AMSET without the carriers' screening of phonons (r²SCAN's bands fitted to HSE06's, with spin-orbit coupling) predicts that K₂Te₃ [Pnma, orthorhombic] (temperature: 600, bands: hse06, carriers: electrons, doping: 19) has a S (AMSET, n_e = 10¹⁹ cm⁻³, T = 600 K) of -403 μV/K, a peak n-type thermoelectric power factor S²σ at 600 K from AMSET of 11.7 μW/(cm K²), an AMSET power factor at 600 K and optimal electron doping along the most favourable axis of 28.1 μW/(cm K²), a thermoelectric power factor (PF) anisotropy ratio, best/worst axis, with electron doping optimised for the best axis (AMSET, T = 600 K) of 403.9 and a ZT at optimal n-type doping (T = 600 K, assumed κ_L) of 0.54.

AMSET without the carriers' screening of phonons (r²SCAN's bands fitted to HSE06's, with spin-orbit coupling) predicts that Ag₂MgSiTe₄ [I4̄, tetragonal] (temperature: 600, bands: hse06, carriers: electrons, doping: 19) has a S (AMSET, n_e = 10¹⁹ cm⁻³, T = 600 K) of -281 μV/K, an AMSET power factor at 600 K and optimal electron doping along the most favourable axis of 11.4 μW/(cm K²) and a thermoelectric power factor (PF) anisotropy ratio, best/worst axis, with electron doping optimised for the best axis (AMSET, T = 600 K) of 2.1.

AMSET without the carriers' screening of phonons (r²SCAN's bands fitted to HSE06's, with spin-orbit coupling) predicts that BiSbTe3 [R3m] has a S (AMSET, n_e = 10¹⁹ cm⁻³, T = 600 K) of -117 μV/K and a polar optical phonon scattering rate of electrons in the pure crystal at 600 K of 53.2 per ps.

AMSET without the carriers' screening of phonons (r²SCAN's bands fitted to HSE06's, with spin-orbit coupling) gives chalcopyrite CuGaS₂ (temperature: 600, bands: hse06, carriers: electrons, doping: 19) a S (AMSET, n_e = 10¹⁹ cm⁻³, T = 600 K) of -192 μV/K, a peak n-type thermoelectric power factor S²σ at 600 K from AMSET of 6.2 μW/(cm K²), an AMSET power factor at 600 K and optimal electron doping along the most favourable axis of 6.2 μW/(cm K²), a thermoelectric power factor (PF) anisotropy ratio, best/worst axis, with electron doping optimised for the best axis (AMSET, T = 600 K) of 1.0 and a ZT at optimal n-type doping (T = 600 K, assumed κ_L) of 0.30.

AMSET without the carriers' screening of phonons (r²SCAN's bands fitted to HSE06's, with spin-orbit coupling) predicts that CdGeP₂ chalcopyrite has a S (AMSET, n_e = 10¹⁹ cm⁻³, T = 600 K) of -394 μV/K, a polar optical phonon scattering rate of electrons in the pure crystal at 600 K of 29.0 per ps, a fraction of electron scattering due to polar phonons in the pure crystal at 600 K of 84 % and an electron conductivity σ_n at 600 K (10¹⁹ electrons/cm³, AMSET) of 168 S/cm.

AMSET without the carriers' screening of phonons (r²SCAN's bands fitted to HSE06's, with spin-orbit coupling) gives Cd5TeS4 [I-4] (temperature: 600, bands: hse06, carriers: electrons, doping: 19) a S (AMSET, n_e = 10¹⁹ cm⁻³, T = 600 K) of -164 μV/K, a peak n-type thermoelectric power factor S²σ at 600 K from AMSET of 3.5 μW/(cm K²), an AMSET power factor at 600 K and optimal electron doping along the most favourable axis of 3.5 μW/(cm K²), a thermoelectric power factor (PF) anisotropy ratio, best/worst axis, with electron doping optimised for the best axis (AMSET, T = 600 K) of 1.0 and a ZT at optimal n-type doping (T = 600 K, assumed κ_L) of 0.18.

AMSET without the carriers' screening of phonons (r²SCAN's bands fitted to HSE06's, with spin-orbit coupling) predicts that Ag₂CdGeSe₄ [I4̄, tetragonal] (temperature: 600, bands: hse06, carriers: electrons, doping: 19) has a S (AMSET, n_e = 10¹⁹ cm⁻³, T = 600 K) of -142 μV/K.

AMSET without the carriers' screening of phonons (r²SCAN's bands fitted to HSE06's, with spin-orbit coupling) gives Bi₂Te₂S [R3̄m, rhombohedral] a S (AMSET, n_e = 10¹⁹ cm⁻³, T = 600 K) of -301 μV/K and a polar optical phonon scattering rate of electrons in the pure crystal at 600 K of 93.9 per ps.